| Compound | Symmetry | Case | Method | RPBE molecular adsorption energy of O2 [eV] |
|---|---|---|---|---|
| Pd5AgAu3In | C2/m | (0 0 1) slab | RPBE | -0.18 |
| pyrite-type PdAs2 | - | (1 0 0) slab | RPBE | -0.11 |
| CoPt2Sn3 | P63/mmc | (10-10) surface | RPBE | -0.81 |
| L12 PtCu3 | - | (1 1 1) slab | RPBE | -0.20 |